orthorhombic CaPb4S5 (calcium lead sulfide) [#71], (010)-oriented surface, film 8.8 angstroms in thickness by HSEsol -> ionization energy 4.74 eV